* CdMg3STe3 (space group R3m): PBEsol+U+SOC lowest zone-centre optic mode frequency (negative when imaginary) 45.17 cm^-1
* Ti3Mo3RhCu (space group R3): DFT-PBEsol lowest zone-centre optic mode frequency (negative when imaginary) 115.5 cm^-1, 300 K lattice-scattering resistivity in the basal plane 114.6 μΩ-cm, phonon-limited resistivity along the c axis at 300 K 87.49 μΩ-cm, λ_e-ph 0.712, 300 K electron mean free path 1.849 nm
* Ag2PbBr4 (space group C2/m), +0.75% biaxial strain in the (010) plane: DFT-HSE06 lowest zone-centre optic mode frequency (negative when imaginary) 22.27 cm^-1
* RaAuOF (space group P4/nmm): DFT (LDA) lowest zone-centre optic mode frequency (negative when imaginary) -215.4 cm^-1
* SrAg2Te2 (space group P-3m1): DFT-PBEsol lowest zone-centre optic mode frequency (negative when imaginary) 32.16 cm^-1
* Zn8SeTe7 (space group P3m1), -2% biaxial strain in the (10-10) plane: DFT-HSE06 lowest zone-centre optic mode frequency (negative when imaginary) 20.45 cm^-1
* SrAg2Zn2 (space group I4/mmm): WC lowest zone-centre optic mode frequency (negative when imaginary) 46.46 cm^-1
* Lu3Y2GaN6 (space group P-6m2): MACE-MPA-0 (machine-learned potential) lowest zone-centre optic mode frequency (negative when imaginary) 70.63 cm^-1
* LiYTe2 (space group R3m): rVV10 lowest zone-centre optic mode frequency (negative when imaginary) 23.20 cm^-1
* SrCaSb (space group I4/mmm), at 8 GPa: BEEF-vdW lowest zone-centre optic mode frequency (negative when imaginary) 66.61 cm^-1
* Ta2TiN3 (space group Cm): DFT-PBEsol lowest zone-centre optic mode frequency (negative when imaginary) 163.9 cm^-1, λ_e-ph 0.301, 300 K electron mean free path 5.525 nm
* V6N (space group P-31m): DFT-r2SCAN lowest zone-centre optic mode frequency (negative when imaginary) -100.9 cm^-1
* Lu4S (space group R-3m): DFT-PBEsol lowest zone-centre optic mode frequency (negative when imaginary) 43.51 cm^-1
* Al6N2P3As (space group P3m1): PET-MAD-S 1.6 (machine-learned potential) lowest zone-centre optic mode frequency (negative when imaginary) 60.41 cm^-1
* NaLiZrSe3 (space group C2/m), +1.6% biaxial strain in the (001) plane: DFT-HSE06 lowest zone-centre optic mode frequency (negative when imaginary) 44.33 cm^-1
* AgCuHgSiS4 (space group I-4): DFT-r2SCAN lowest zone-centre optic mode frequency (negative when imaginary) 32.36 cm^-1
* CrB-type NiB, +6.75% shear strain between [100] and [010]: DFT-r2SCAN lowest zone-centre optic mode frequency (negative when imaginary) 207.0 cm^-1
* Cd2Si2PSbAs2 (space group C2): DFT (LDA) lowest zone-centre optic mode frequency (negative when imaginary) 47.29 cm^-1
* TiZr2MoN4 (space group P3m1): DFT-r2SCAN (remark: doubtful) lowest zone-centre optic mode frequency (negative when imaginary) 101.1 cm^-1
* Ga2Al2PBi3 (space group Amm2): DFT-PBEsol lowest zone-centre optic mode frequency (negative when imaginary) 23.79 cm^-1
* K2TlCl3 (space group Immm), +0.5% biaxial strain in the (100) plane: DFT-HSE06 lowest zone-centre optic mode frequency (negative when imaginary) 41.44 cm^-1
* Al4P2AsSb (space group Pmm2): DFT-r2SCAN lowest zone-centre optic mode frequency (negative when imaginary) 76.55 cm^-1, κ_l,avg (300 K) 39.44 W m-1 K-1, isotropic average of the lattice thermal conductivity tensor at 300 K in the absence of isotopic disorder 40.09 W m-1 K-1
* GaAl4N2P3 (space group I-4m2), -0.8% biaxial strain in the (001) plane: PET-OMat-S (machine-learned potential) lowest zone-centre optic mode frequency (negative when imaginary) 90.29 cm^-1
* Ca2PtP (space group Amm2): PET-OMat-S (machine-learned potential) lowest zone-centre optic mode frequency (negative when imaginary) 83.98 cm^-1